Crystal, System, Theory, Remark, Result
"shorted parallel-plate capacitor made of (0001)-oriented WZ Al₀.₈₆Sc₀.₁₄N and (111)-oriented, nitrogen-terminated VN electrodes", "8 cation planes thick, ordered alloy with zigzag chains of the rarer cation, rock-salt VN strained to fit the film, abrupt single-domain model", r2SCAN+rVV10, not checked against measurements; an electrode reconstructed, electric field across the film thickness (negative when opposing the polarisation) 1.0 MV/cm
"La/Sc co-substituted Sr₄Ti₃O₁₀ (Ruddlesden-Popper phase, 2 La replacing Sr and 2 Sc replacing Ti in 2 f.u.)", "lowest arrangement found, stress-free, space group P1, the ideal Ruddlesden-Popper cell's axes a ≤ b", DFT-LDA, the same calculation in PBEsol on the r2SCAN+rVV10 structure missed its lab check; the Ruddlesden-Popper cell can't hold tilts that may lower it, "ε_∞,aa 5.30; electronic dielectric constant ε_∞ along b 5.31; optical dielectric constant along the c axis 5.18"